Calculations on CrO(PO4) (No. 85) with GGA-PBEsol yield a μ_0M (PBEsol) of 0.15 T.